Computed values

When AgKO2 (C2/c) ((001)-plane biaxial strain: +1%) is calculated with DFT (PBEsol), the volume is 19.9 Å³/atom.